We ran PET-OMat-S (machine-learned potential) on HfZr3Nb2N6 (P3m1) (under biaxial strain of +1% in the (0001) plane) and found that its E_strained − E_unstrained is 2.528 meV atom⁻¹ and its mean in-plane stress (negative in compression) is 3.421 GPa.

When SiGe (Imm2) (-0.8% uniaxial strain along [100]) is calculated with Tersoff (force field), the E_strained − E_unstrained is 0.611 meV atom⁻¹ and the uniaxial normal stress (compression negative) is -1.147 GPa.